LaScCu4 in #191 was studied in DFT (r2SCAN), where its ρ equals 6.75 g/cm3, its energy relative to competing phases equals 8 meV per atom, its cohesive energy of the solid equals 4.13 eV/atom and its density of states at the Fermi level equals 0.59 per eV per atom.
Na2TiGeO5 in #129 was studied in DD-r2SCANH with spin-orbit coupling, where its excess of the smallest direct bandgap over the fundamental bandgap at the DD-r2SCANH level equals 0.19 eV.
Within hybrid DFT (HSE06), Ca5VO6 in #12 is found to have a calculated minimum direct band gap of 3.19 eV.
Ag3In2(PO4)3 in #15 was studied in r2SCAN+rVV10, where its magnetic moment equals 0.00 μ_B/atom.